BaZrF6 (space group Cmme), (110) surface, 12.6 Å film | HSE03 | EA: 1.44 eV
(010)-oriented monoclinic Tl<sub>2</sub>ZrSe<sub>3</sub> surface (space group P2<sub>1</sub>/m, #11), thickness t = 8.0 Å | r2SCAN+rVV10 | EA: 3.47 eV